Simulation summary

TiSnO4 (I-4m2), (100) surface, 5.8 Å film | GGA-PBE | calculated minimum vertical band gap: 2.317 eV
HgTe (100) (I-4m2), 8.8 Å thin film | r2SCAN+rVV10 | work function Φ: 4.77 eV; vs experiment: HgTe (F-43m): work function = 5.9 eV
L12 Ni3Pd | GGA-PBEsol | crystallographic density Dx: 10.18 g cm⁻³ | avg. NN distance rNN: 2.535 Å | unit cell dimension a: 3.586 Å | avg. distance from Ni to its 12 NNs: 2.535 Å | avg. distance from Pd to its 12 NNs: 2.535 Å
Ge2TeS (P4/mmm) | HSE (remark: doubtful: it includes the strain energy of another functional's geometry) | mixing enthalpy with respect to Fm-3m GeS and Fm-3m GeTe: 115.8 meV/atom
MgCaO2 (10-10) (R-3m), 3.7 Å thin film | GGA-PBE | calculated minimum vertical band gap: 2.809 eV
Na2Pt (10-10) (P63/mmc), 8.5 Å thin film | GGA-PBE | calculated VBM–CBM gap: 0.00 eV
Sc4MgZnS8 (F-43m) | PET-OMAD-S (machine-learned potential) | V/N: 20.6 Å³ per atom
CdHgTe2 (P-4m2), arsenic replacing tellurium (AsTe), 1 out of 16 | r²SCAN | substitution energy E_sub: 1.17 eV
Al4AsSb3 (Cm), neutral aluminum vacancy (VAl) (site 4 of 4), 32 atoms/cell | GGA-PBEsol | average displacement of first-nearest-neighbor atoms away from the defect site: -0.380 Å | largest host-atom relaxation distance: 0.417 Å
CdSb (Pbca) | SevenNet-l3i5 (machine-learned potential) | formation energy: -0.05 eV per atom; vs experiment: formation enthalpy = -15.1 kJ/mol (298 K)
B2NP (11-20) (R3m), 5.8 Å thin film | GGA-PBEsol | calculated minimum vertical band gap: 1.109 eV
fcc Cu (111), 10.3 Å thin film | EAM (force field) | E_surf: 1.18 J m⁻²; vs experiment: Cu (Fm-3m): mean surface energy = 1.78 J/m²